Calculated properties

The neutral In vacancy (V_In) in rock-salt InN (space group Fm-3m, No. 225) (32-atom supercell, N-rich conditions) was studied in LDA (remark: doubtful: it includes the strain energy of another functional's geometry), where its E_form equals 3.9 eV.

Within PBE, Cd3ZnSe2Te2 (space group P3m1, No. 156) is found to have a formation energy per atom of -0.5 eV atom⁻¹.

Within PBEsol, a TiHfCN(11-20) slab (space group R3m, No. 160) (slab thickness = 7.8 Å) is found to have an electron work function of 3.4 eV.

a LaLuO3(11-20) slab (space group P3m1, No. 156) (slab thickness = 3.8 Å) was studied in PBE0@PBE, where its calculated E_gap equals 5.2 eV. Measurements on bulk LaLuO3 (perovskite, Pnma) find an optical gap of 5.6 eV.

The (100) surface of Al3In (space group I4/mmm) (8.4 Å film) was studied in PBEsol, where its E_surf equals 0.8 J/m².

Within PBE, Pd at the Pt position (Pd_Pt) in ZrPtSi (space group Pnma, No. 62) (site fraction 1/8) is found to have a ΔE_sub of 0.4 eV.

Neutral interstitial Al (Al_i) in InAlAsSb (space group Pmm2, No. 25) (32-atom supercell, referenced to the pure elements) was studied in PBE (remark: doubtful), where its E_form equals 2.1 eV.

Within PBEsol, O at the N position (O_N) in Ge3N4 (space group I-43d, No. 220) (site fraction 1/16) is found to have a ΔE_sub of -0.5 eV.